Q: What does PET-OMat-S (machine-learned potential) give for the point defect Cd(In) (site 1 of 7) in In7As2Sb5 (space group P1) (1 in 14)?
A: The substitution energy is 0.44 eV.

Task: estimate the HISS result for the (001) MnPt6Ni5 surface (space group P2/m) (12.9 Å film) (remark: doubtful: the cells may be in different spin or electronic states, so their differences needn't come from the stated change).
Answer: work function 4.82 eV